RuP3O9 (P-1) | r2SCAN shifted to the HSE06 gap | n(589 nm) at 8° from the b axis 1.62 | n (λ = 589 nm, E at 25° to a) 1.68 | refractive index at 589 nm at 28° to the c axis 1.70
C11H8AgN5O3 (P-1) | r2SCAN+rVV10 shifted to the HSE06 gap | n (λ = 589 nm, E at 43° to a) 1.65 | n(589 nm) at 40° from the b axis 1.99 | refractive index at 589 nm at 42° to the c axis 2.11
Ag<sub>6</sub>SeSF<sub>2</sub> (P1, triclinic) | r2SCAN shifted to the HSE06 gap | n(589 nm) at 50° from the b axis 2.97 | n (λ = 589 nm, E at 30° to a) 2.99 | n(589 nm) at 53° from the b axis 3.33
double perovskite OsLa<sub>2</sub>NaO<sub>6</sub> | r2SCAN shifted to the HSE06 gap | RI at 589 nm (along c) 2.18 | n (λ = 589 nm, E at 38° to a) 2.23 | n(589 nm) at 19° from the b axis 2.29
C<sub>7</sub>H<sub>5</sub>NO<sub>5</sub> (P-1, triclinic) | r2SCAN+rVV10 shifted to the HSE06 gap | n(589 nm) at 48° from the b axis 1.47 | n (λ = 589 nm, E at 39° to a) 2.04 | refractive index at 589 nm at 4° to the c axis 2.31
Li2CdCoF6 (R3) | r2SCAN+U shifted to the HSE06 gap | index of refraction at 589 nm for light polarized perpendicular to the c-axis 1.53 | RI at 589 nm (along c) 1.52
AuAcSbH (P3m1, trigonal) | r2SCAN shifted to the HSE06 gap | index of refraction at 589 nm for light polarized perpendicular to the c-axis 4.49 | RI at 589 nm (along c) 4.18
CmH<sub>2</sub>I (R-3m, rhombohedral) | r2SCAN+rVV10 shifted to the HSE06 gap | index of refraction at 589 nm for light polarized perpendicular to the c-axis 2.53 | RI at 589 nm (along c) 2.47
U<sub>2</sub>YRb<sub>3</sub>Te<sub>6</sub> (C2/m, monoclinic) | r2SCAN+rVV10 shifted to the HSE06 gap | n (E ∥ b, λ = 589 nm) 2.19 | refractive index n<sub>a</sub> at 589 nm 2.19 | refractive index at 589 nm normal to the ab plane 2.32
TiIn<sub>2</sub>FeO<sub>6</sub> (P1, triclinic) | r2SCAN+U shifted to the HSE06 gap | refractive index at 589 nm at 39° to the c axis 2.24 | n (λ = 589 nm, E at 34° to a) 2.34 | refractive index at 589 nm at 52° to the c axis 2.35
C14H24Cu2O18 (P-1) | r2SCAN+rVV10 shifted to the HSE06 gap | n (λ = 589 nm, E at 48° to a) 1.55 | n(589 nm) at 27° from the b axis 1.77 | refractive index at 589 nm at 43° to the c axis 1.81
NiLa<sub>2</sub>BaO<sub>5</sub> (Immm, orthorhombic) | r2SCAN+U shifted to the HSE06 gap | refractive index n<sub>a</sub> at 589 nm 2.11 | n (E ∥ b, λ = 589 nm) 2.08 | RI at 589 nm (along c) 2.14
Cs2RbCoF6 (Immm) | r2SCAN+U shifted to the HSE06 gap | refractive index n<sub>a</sub> at 589 nm 1.55 | n (E ∥ b, λ = 589 nm) 1.55 | RI at 589 nm (along c) 1.53
C<sub>7</sub>H<sub>15</sub>BF<sub>3</sub>N<sub>3</sub>O<sub>3</sub>S (P-1, triclinic) | r2SCAN+rVV10 shifted to the HSE06 gap | n(589 nm) at 31° from the b axis 1.53 | refractive index at 589 nm at 36° to the c axis 1.62 | refractive index at 589 nm at 55° to the c axis 1.65
TiRbBr<sub>5</sub> (Imm2, orthorhombic) | r2SCAN+rVV10 shifted to the HSE06 gap | refractive index n<sub>a</sub> at 589 nm 2.02 | n (E ∥ b, λ = 589 nm) 1.89 | RI at 589 nm (along c) 1.90
RbSbSeS (P-1, triclinic) | r2SCAN+rVV10 shifted to the HSE06 gap | n(589 nm) at 22° from the b axis 2.22 | n (λ = 589 nm, E at 24° to a) 2.65 | refractive index at 589 nm at 14° to the c axis 3.18
CaNiMnO<sub>9</sub>P<sub>2</sub> (Pnma, orthorhombic) | r2SCAN+U shifted to the HSE06 gap | refractive index n<sub>a</sub> at 589 nm 1.96 | n (E ∥ b, λ = 589 nm) 1.94 | RI at 589 nm (along c) 1.95
ScCuTe<sub>2</sub> (P-42<sub>1</sub>m, tetragonal) | r2SCAN+rVV10 shifted to the HSE06 gap | index of refraction at 589 nm for light polarized perpendicular to the c-axis 4.33 | RI at 589 nm (along c) 4.00
PoS<sub>2</sub> (C2/m, monoclinic) | r2SCAN+rVV10 shifted to the HSE06 gap | n (λ = 589 nm, E at 12° to a) 3.38 | n (E ∥ b, λ = 589 nm) 4.99 | refractive index at 589 nm at 11° to the c axis 5.20
NiBrCl2 (P-1) | r2SCAN+U+rVV10 shifted to the HSE06 gap | index of refraction at 589 nm almost perpendicular to the ab-plane 1.82 | RI at 589 nm (almost normal to the bc plane) 1.94 | n(589 nm) at 6° from the b axis 2.16
Mn<sub>2</sub>MgCs<sub>3</sub>Cl<sub>9</sub> (R3m, rhombohedral) | r2SCAN+U+rVV10 shifted to the HSE06 gap | index of refraction at 589 nm for light polarized perpendicular to the c-axis 1.75 | RI at 589 nm (along c) 1.76
C8H26O4Pt2 (P-1) | r2SCAN+rVV10 shifted to the HSE06 gap | n(589 nm) at 41° from the b axis 1.75 | refractive index at 589 nm at 43° to the c axis 1.76 | n (λ = 589 nm, E at 22° to a) 1.77
CdSiAsP (Cc, monoclinic) | r2SCAN shifted to the HSE06 gap | refractive index at 589 nm at 24° to the c axis 3.61 | n (E ∥ b, λ = 589 nm) 3.63 | n (λ = 589 nm, E at 61° to a) 3.71
InSrAs (P3m1, trigonal) | r2SCAN+rVV10 shifted to the HSE06 gap | index of refraction at 589 nm for light polarized perpendicular to the c-axis 4.65 | RI at 589 nm (along c) 4.21